First-principles data

Zr3Ti3Ge2P (space group P-62m), Nb substituting for Ti, 1 in 9 by PET-OMAD-S (machine-learned potential) => substitutional energy 0.36 eV
double perovskite MgLa$_{2}$GeO$_{6}$, lanthanum-site strontium, 1 out of 6 by PET-OMat-S (machine-learned potential) => substitutional energy 3.01 eV
Zr$_{2}$TiMoC$_{4}$ (space group P-1, #2), carbon-site phosphorus (next to 2 Mo, 1 Ti and 3 Zr), 1 out of 16 by r²SCAN => substitutional energy 0.36 eV
CN (space group Pnnm, #58), nitrogen-site aluminum, 1 out of 16 by r2SCAN+D3(BJ) (remark: doubtful: it includes the strain energy of another functional's geometry) => substitutional energy 4.16 eV
Ca$_{2}$AuGe$_{2}$ (space group C2/m, #12), calcium-site titanium (11-fold site), 1 out of 12 by BEEF-vdW (remark: doubtful: it includes the strain energy of another functional's geometry) => substitutional energy 1.85 eV
InGaAlSb$_{3}$ (space group Pm, #6), aluminum-site zinc (site 2 of 2), 1 out of 4 by PET-MAD-S 1.6 (machine-learned potential) => substitutional energy 0.27 eV
RuB$_{2}$ (space group Pmmn, #59), ruthenium-site platinum, 1 out of 8 by GAM => substitutional energy 2.17 eV
YScPt$_{2}$ (space group P2$_{1}$/m, #11), yttrium-site tantalum, 1 out of 8 by PBEsol => substitutional energy 1.72 eV
CsCl-type CoAl, aluminum-site silicon, 1 out of 16 by rev-vdW-DF2 (remark: doubtful: it includes the strain energy of another functional's geometry) => substitutional energy 0.15 eV
HfTi$_{5}$N$_{4}$O$_{6}$ (space group Cm, #8), nitrogen-site phosphorus (site 1 of 4), 1 out of 12 by SevenNet-0 (machine-learned potential) => substitutional energy 3.07 eV
ScIn3S6 (space group R3), Se substituting for S (site 2 of 2), 1 in 18 by PBEsol => substitutional energy 0.32 eV
hcp Ni, substitutional platinum impurity, 1 out of 36 by r2SCAN+rVV10 => substitutional energy -0.18 eV
SrPb$_{2}$Te$_{3}$ (space group C2/m, #12), lead-site bismuth, 1 out of 10 by mBEEF (remark: doubtful: it includes the strain energy of another functional's geometry) => substitutional energy 1.26 eV
LiHg$_{2}$AlSe$_{4}$ (space group I-4, #82), mercury-site zinc (site 1 of 2), 1 out of 10 by r2SCAN+D3(BJ)-ATM => substitutional energy -1.15 eV
Ga$_{8}$Te$_{3}$Se$_{4}$S (space group P1, #1), selenium-site bismuth (site 3 of 4), 1 out of 8 by LDA (remark: doubtful: it includes the strain energy of another functional's geometry) => substitutional energy 1.86 eV
MgRh$_{6}$Si$_{4}$ (space group P-6m2, #187), silicon-site arsenic (9-fold site), 1 out of 12 by PBEsol => substitutional energy 1.07 eV
LuPdSn (space group P31m, #157), lutetium-site hafnium, 1 out of 9 by LDA (remark: doubtful: it includes the strain energy of another functional's geometry) => substitutional energy 0.82 eV
Sc2Te3 (space group P-1), Y substituting for Sc (site 2 of 5), 1 in 16 by HSE06 (remark: doubtful: it includes the strain energy of another functional's geometry) => substitutional energy -0.44 eV
Mg2La3Ag (space group P4/mmm), Au substituting for Ag, 1 in 4 by PBEsol => substitutional energy -1.06 eV
Na$_{2}$LiAu$_{3}$ (space group P6$_{3}$/mmc, #194), sodium-site magnesium, 1 out of 12 by r2SCAN+SOC (remark: doubtful: it includes the strain energy of another functional's geometry) => substitutional energy 0.06 eV
Y$_{3}$ScPt$_{12}$ (space group P4/mmm, #123), yttrium-site calcium (site 2 of 2), 1 out of 6 by PBEsol => substitutional energy 1.76 eV
NaAg$_{2}$Cl$_{3}$ (space group I4/mmm, #139), chlorine-site bromine (next to 5 Ag and 1 Na), 1 out of 15 by PET-MAD-S 1.6 (machine-learned potential) => substitutional energy 0.26 eV
normal spinel MgAl$_{2}$O$_{4}$, magnesium-site platinum, 1 out of 8 by LDA (remark: doubtful: it includes the strain energy of another functional's geometry) => substitutional energy 9.08 eV
InZnBr3 (space group P1), Ag substituting for Zn (site 1 of 2), 1 in 6 by PBEsol => substitutional energy 1.66 eV